Computed values

1. Mo(N(CH3)2)4 adsorbed on Si-terminated tetragonal MoSi2(112) precovered with 6.1 Cl per nm², 1.65 nm² cell: RPBE//rev-vdW-DF2 (remark: the same calculation in rev-vdW-DF2 missed its lab check on clean surfaces; the surface itself rearranges; includes a transfer of charge that depends on the cell, and is probably overstated; the search may have missed a lower arrangement of the layer; may include a further rebuilding of the surface) adsorption energy (negative values indicate binding) -0.49 eV
2. gaseous NiOCl, name: chlorooxonickel: PBE0-D3(BJ)//ωB97X-D3(BJ) (remark: not checked against measurements; lacks the spin-orbit correction) adiabatic IP (cation undergoes rearrangement) 10.60 eV
3. gas-phase reaction SnCl3(acac) → SnCl2(acac) + Cl, acac: acetylacetonato: ωB97M-V//PBE0-D3(BJ) BDE at 298 K 345.1 kJ/mol, reaction Gibbs energy, ΔrG, at T = 298 K and p = 1 bar 303 kJ/mol, reaction Gibbs energy, ΔrG, at T = 500 K and p = 1 bar 274 kJ/mol, reaction Gibbs energy, ΔrG, at T = 700 K and p = 1 bar 245 kJ/mol
4. cadmium telluride (F4̄3m, no. 216), pure shear stress on the (111) plane in the [112̄] direction: DFT (r2SCAN) strain normal to the shear plane at 1.4% shear strain 0.0 %, strain normal to the shear plane at 3.5% shear strain 0.0 %, strain normal to the shear plane at 7% shear strain -0.1 %, strain normal to the shear plane at 10.5% shear strain -0.1 %, strain normal to the shear plane at 14% shear strain -0.2 %, strain normal to the shear plane at 17.5% shear strain -0.4 %
5. homogeneous gas reaction in which Rh(CH₂CHCH₂)₃ and SiH₂Cl₂ swap ligands to yield RhH(CH₂CHCH₂)₂ and SiHCl₂CH₂CHCH₂: transition-state theory with Eckart tunneling on PBE0-D3(BJ)//ωB97X-D3(BJ) (remark: not checked against measurements; part of the path wasn't followed, so the barrier may be higher) log10 of the high-pressure-limit rate constant (cm³ molecule⁻¹ s⁻¹) at 100 °C -24.8, log10 of the high-pressure-limit rate constant (cm³ molecule⁻¹ s⁻¹) at 200 °C -22.8, log10 of the high-pressure-limit rate constant (cm³ molecule⁻¹ s⁻¹) at 300 °C -21.5, log10 of the high-pressure-limit rate constant (cm³ molecule⁻¹ s⁻¹) at 400 °C -20.6
6. cubic diamond (carbon), substitutional cobalt (CoC), +1 charge state, 1 × 10²⁰ defects per cm³, excluding phonon scattering by free carriers: r²SCAN + T-matrix and Boltzmann transport (remark: this method missed its lab check on dopants that give free carriers) mean defect scattering rate of 4 THz phonons 1.3 ns⁻¹, mean defect scattering rate of 6 THz phonons 18 ns⁻¹, mean defect scattering rate of 8 THz phonons 670 ns⁻¹, mean defect scattering rate of 12 THz phonons 62 ns⁻¹, mean defect scattering rate of 16 THz phonons 87 ns⁻¹, mean defect scattering rate of 24 THz phonons 100 ns⁻¹
7. monoclinic hafnia (P2₁/c, no. 14), iron replacing hafnium (FeHf), charge -1, spin 5/2, about C1 symmetry, nucleus: O with 2 Hf at 2.02 to 2.03 Å and 1 Fe at 2.06 Å, 2.06 Å from the atom with the most spin: PBEsol on HSE06 geometries ¹⁷O Fermi contact term -10.7 MHz, anisotropic ¹⁷O hyperfine coupling constant b (A∥ = a + 2b) -3.63 MHz, ¹⁷O quadrupole coupling constant -1.19 MHz, Voronoi atomic spin population ρ 0.145 electrons
8. amorphous indium gallium zinc oxide with an atomic ratio of In:Ga:Zn = 1:3:6, O atom (bonded to 2 Ga and 2 Zn at 1.85 to 2.28 Å), pristine structure from quench run 1: r²SCAN with semicore states (remark: such values missed their lab check; a learned potential made the glass) ¹⁷O quadrupole coupling constant (C_Q) 4.02 MHz
9. pair of neutral I and Tl atoms in vacuum, lowest-energy state found, zero impact parameter, as a function of c.m. collision energy: scalar-relativistic r²SCAN (remark: not checked against measurements) closest-approach distance at 300 eV 1.048 Å, closest-approach distance at 1000 eV 0.785 Å, closest-approach distance at 3000 eV 0.576 Å
10. AlCl3 adsorbed on Ru(0001), with a full layer of H in fcc hollows, coverage 0.99 per nm², intact: vdW-DF2 (remark: not checked against measurements) E_ads (vs. ½ Al₂Cl₆) 0.07 eV
11. bilayer of H-MoSTe (S-Mo-Te from the bottom) on MoSe2 midway between AbA BcB and AbA CaC stacking, stacking written from the bottom layer up, anion sites capitalized, lattice mismatch fully accommodated by strain: rev-vdW-DF2 (remark: not checked against measurements) Δφ (electrostatic potential in vacuum, above minus below) 1361.4 mV
12. the reaction CHCHCHCHCCHC* + O* → CCHCHCHCCHC* + OH* on Ir(111): r²SCAN+rVV10//rev-vdW-DF2 (remark: not checked against measurements) ΔE_rxn (species adsorbed separately) 0.04 eV